Simulation summary

## wurtzite AlN (space group P63mc), interstitial N next to interstitial N, charge -1, spin 1/2, about C1 symmetry
r2SCAN on HSE06 geometries results
net spin on all the Al atoms: 0.09 electrons
net spin on all the N atoms: 0.91 electrons

## alpha-Al2O3 (space group R-3c), C on Al's site next to La on Al's site, charge -2, spin 1/2, about C1 symmetry
r2SCAN on HSE06 geometries results
net spin on all the Al atoms: 0.04 electrons
net spin on all the C atoms: 0.72 electrons
net spin on all the La atoms: 0.01 electrons
net spin on all the O atoms: 0.23 electrons